Calculated properties

Q: What does HSE06+D3(BJ) give for a neutral Te-on-I antisite in InTeI in C2/m (36-atom cell)?
A: The theoretical widest gap near the Fermi level is 1.063 eV, the theoretical gap between filled and empty levels is 1.063 eV, the net spin moment of the cell is 1 μB and the largest spin moment on one atom is 0.511 μB.

Q: What does r2SCAN+rVV10 give for VZrTe₄ in P2/m?
A: The theoretical band gap is 0.0 eV.

Task: estimate the DFT-PBEsol result for Au₂La₃Si₄ in C2/m.
Answer: elastic Debye temperature 322.6 K

Q: What does DFT (LDA) give for a substitutional Cu atom (CuSb) in gray antimony (Sb) (sublattice concentration 1/32)?
A: The substitution energy is 1.2 eV.

Q: What does hybrid DFT (HSE06) give for V₂Te₃ in R3̄ (remark: not the ground state; doubtful: the cell isn't fully relaxed)?
A: The net moment is 0.8 μB per atom.

Q: What does HSE06+D3(BJ) give for a neutral Zr vacancy (site 2 of 3) in HfZr3STe7 in P3m1 (48-atom cell)?
A: The density of states within about 0.4 eV of the Fermi level is 0.229 states/eV per atom.

Q: What does DFT (r2SCAN) give for a neutral missing Ge atom (VGe) in Ru₂YGeP in I4mm (supercell of 25 atoms)?
A: The mean outward shift of the defect site's first shell of neighbours is 0.002 Å and the largest shift of a host atom is 0.059 Å.

Q: What does hybrid DFT (HSE06) give for MgHfTi2O7 in C2?
A: The lattice constant a is 6.339 Å, the lattice constant b is 8.840 Å and the lattice constant c is 5.177 Å.